Simulation summary

Q: What does r²SCAN give for Al3MoNi12 (space group P4/mmm)?
A: The plasma frequency is 2.11 eV, the rms Fermi velocity is 2.11 ×10⁵ m/s, the resistivity times mean free path is 29.0 ×10⁻¹⁶ Ω m², the lowest plasma frequency is 1.38 eV, the highest plasma frequency is 2.39 eV and the resistivity times mean free path along best axis is 22.3 ×10⁻¹⁶ Ω m².

Q: What does r²SCAN give for Al3NiZr2 (space group R-3m)?
A: The interband ε2 (3 eV) is 15 and the interband ε2 (5 eV) is 9.9.

Task: estimate the r²SCAN result for pyrite-type silicon diarsenide.
Answer: electrons per atom (filled shells, Si 3p) 2.5, electrons per atom (filled shells, As 4s) 1.6, band centre from the Fermi level (filled shells, As 4s) -11.18 eV, electrons per atom (filled shells, As 4p) 3.4 and band centre from the Fermi level (filled shells, As 4p) -3.89 eV

Q: What does r²SCAN shifted to the HSE06 gap give for As5Co5V4 (space group I-4)?
A: The refractive index at long wavelengths is 4.29, the electronic permittivity is 18.4, the refractive index at 589 nm is 5.93, the birefringence at long wavelengths is 0.012, the birefringence at 589 nm is 0.122 and the onset of direct absorption at 1 per μm is 1.94 eV.